Calculated properties

transition-state theory with Eckart tunneling on r²SCAN-D4//ωB97X-D3(BJ) predicts that the gas-phase reaction CoCp(CO) + Si(OH)(CH3)(OSiH3)2 → CoH(OSi(CH3)(OSiH3)2)Cp(CO) (second reactant: a molecular model of a silanol beside a methyl; surface modeled: a low-k organosilicate) (remark: not checked against measurements; needs a change of spin, so may be far slower) has a log10 of the rate constant in cm³ molecule⁻¹ s⁻¹ (100 °C, singlet path, high-pressure limit) of -21.6, a log10 of the rate constant in cm³ molecule⁻¹ s⁻¹ (200 °C, singlet path, high-pressure limit) of -20.9, a log10 of the rate constant in cm³ molecule⁻¹ s⁻¹ (300 °C, singlet path, high-pressure limit) of -20.3 and a log10 of the rate constant in cm³ molecule⁻¹ s⁻¹ (400 °C, singlet path, high-pressure limit) of -19.9.

transition-state theory with Eckart tunneling on PW6B95-D3(BJ)//ωB97X-D3(BJ) gives the gas-phase reaction Hf(MeCp)2(CH3)2 + Si(OH)(NH2)3 → Hf(OSi(NH2)3)(MeCp)(CH3)2 + MeCpH (second reactant: a molecular model of a silanol on nitride; surface modeled: silicon nitride; MeCpH: 1-methylcyclopentadiene) (remark: not checked against measurements; part of the path wasn't followed, so the barrier may be higher) a log10 of the rate constant in cm³ molecule⁻¹ s⁻¹ (100 °C, high-pressure limit) of -25.5, a log10 of the rate constant in cm³ molecule⁻¹ s⁻¹ (200 °C, high-pressure limit) of -23.7, a log10 of the rate constant in cm³ molecule⁻¹ s⁻¹ (300 °C, high-pressure limit) of -22.5 and a log10 of the rate constant in cm³ molecule⁻¹ s⁻¹ (400 °C, high-pressure limit) of -21.6.

transition-state theory with Eckart tunneling on ωB97M-V//ωB97X-D3(BJ) predicts that the gas-phase reaction MoO2Br2 + SiF(OSiH3)3 → MoO2BrF + SiBr(OSiH3)3 (second reactant: a molecular model of a fluoride; surface modeled: silica) (remark: not checked against measurements) has a log10 of the rate constant in cm³ molecule⁻¹ s⁻¹ (100 °C, high-pressure limit) of -31.9, a log10 of the rate constant in cm³ molecule⁻¹ s⁻¹ (200 °C, high-pressure limit) of -28.7, a log10 of the rate constant in cm³ molecule⁻¹ s⁻¹ (300 °C, high-pressure limit) of -26.6 and a log10 of the rate constant in cm³ molecule⁻¹ s⁻¹ (400 °C, high-pressure limit) of -25.1.

transition-state theory with Eckart tunneling on r²SCAN-D4//ωB97X-D3(BJ) predicts that the vapor-phase conversion of Rh(CH2CHCH2)3 to Rh(CH3CH(CH3)O)(CH2CHCH2)2 by protonolysis with CH3CH(CH3)OH (byproduct CH3CHCH2) (remark: the same calculation in ωB97M-V missed its lab check on rates) has a log10 of the rate constant in cm³ molecule⁻¹ s⁻¹ (100 °C, high-pressure limit) of -21.3, a log10 of the rate constant in cm³ molecule⁻¹ s⁻¹ (200 °C, high-pressure limit) of -20.3, a log10 of the rate constant in cm³ molecule⁻¹ s⁻¹ (300 °C, high-pressure limit) of -19.6 and a log10 of the rate constant in cm³ molecule⁻¹ s⁻¹ (400 °C, high-pressure limit) of -19.0.